Calculations on tetragonal ZnMg₂Sb₆ [I4₁22, #98] with r²SCAN+rVV10 yield a shear modulus μ of 15 GPa and a Young modulus of 40 GPa. Calculations on TiP2O7 [Pa-3] with r2SCAN yield a shear modulus μ of 58 GPa and a Young modulus of 152 GPa. With r²SCAN+rVV10, we obtain for CaY2BiTe2 [Immm] a shear modulus μ of 33.3 GPa and a Young modulus of 83.1 GPa. With r2SCAN, we obtain for trigonal Co₄YLu [P3̄m1, #164] (no spin) a shear modulus μ of 59.3 GPa and a Young modulus of 157 GPa. Calculations on orthorhombic Ni₃Ba₂N₂ [Cmce, #64] with r2SCAN yield a shear modulus μ of 27 GPa and a Young modulus of 74 GPa. With r2SCAN, we obtain for orthorhombic Y₃N₂ [Pnma, #62] a shear modulus μ of 73 GPa and a Young modulus of 180 GPa. Calculations on RbNbTe2 [P63/mmc] with r²SCAN+rVV10 yield a shear modulus μ of 31 GPa and a Young modulus of 76 GPa. Calculations on Lu3HfN4 [Pm-3m] with PBEsol yield a shear modulus μ of 170 GPa and a Young modulus of 402 GPa. With r2SCAN, we obtain for trigonal Ge₂N₃H [P3̄, #147] a shear modulus μ of 42 GPa and a Young modulus of 109 GPa. Calculations on rhombohedral ZrSe₂O₆ [R3̄, #148] with r²SCAN+rVV10 yield a shear modulus μ of 17 GPa and a Young modulus of 39 GPa. Calculations on monoclinic MgSi₈N₁₀ [C2/m, #12] with r2SCAN yield a shear modulus μ of 53.7 GPa and a Young modulus of 127 GPa. With r2SCAN, we obtain for hexagonal Y₅As₃ [P6₃/mcm, #193] a shear modulus μ of 48 GPa and a Young modulus of 120 GPa. With r²SCAN+U, we obtain for GeWO4 [P213] a shear modulus μ of 14 GPa and a Young modulus of 30 GPa. With r2SCAN, we obtain for trigonal Co₂V₂NaSb₃ [P3m1, #156] a shear modulus μ of 35 GPa and a Young modulus of 90 GPa. With r2SCAN, we obtain for rhombohedral Fe₃MnSi₄ [R3, #146] a shear modulus μ of 115 GPa and a Young modulus of 292 GPa. With r2SCAN, we obtain for tetragonal Ga₂HgSiAs₄ [I4̄2m, #121] a shear modulus μ of 42 GPa and a Young modulus of 104 GPa. With r2SCAN, we obtain for PtGa5 [I4/mcm] a shear modulus μ of 54 GPa and a Young modulus of 138 GPa. With r2SCAN, we obtain for monoclinic ordered CuGaSe₀.₅S₁.₅ [C2, #5] a shear modulus μ of 37 GPa and a Young modulus of 97 GPa. With r²SCAN+rVV10, we obtain for Mg2CdAs2 [Fdd2] a shear modulus μ of 29 GPa and a Young modulus of 74 GPa. Calculations on triclinic GaCu₂Pb₃TlSiO₈ [P1̄, #2] with r²SCAN+U yield a shear modulus μ of 14 GPa and a Young modulus of 34 GPa. With r²SCAN+rVV10, we obtain for Mg3Cd5Sb8 [P1] a shear modulus μ of 21 GPa and a Young modulus of 55 GPa. Calculations on hexagonal WTa₃N₄ [P6̄m2, #187] with r2SCAN yield a shear modulus μ of 230 GPa and a Young modulus of 571 GPa. With r2SCAN, we obtain for trigonal Y₆C₂O₂N [P3̄m1, #164] a shear modulus μ of 56 GPa and a Young modulus of 144 GPa. Calculations on cubic perovskite PbMoO3 [Pm-3m] with r2SCAN yield a shear modulus μ of 65 GPa and a Young modulus of 176 GPa.